{"compound": "ZnTe", "space_group": "F-43m, No. 216", "system": "Si interstitial (Si_i)", "method": "r2SCAN+rVV10", "distance from the Si atom to its nearest neighbour, Zn (charge 0) [Å]": 2.28, "distance from the Si atom to its nearest neighbour, Zn (charge -1) [Å]": 2.28, "distance from the Si atom to its nearest neighbour, Zn (charge -2) [Å]": 2.27}
{"compound": "zinc-blende ZnSe", "space_group": "F-43m", "system": "Si on Se's site", "method": "r2SCAN", "remark": "this charge state isn't settled", "distance from the Si atom to its nearest neighbour, Zn (charge +1) [Å]": 2.35, "displacement of the Si atom from the lattice site (charge +1) [Å]": 0.36}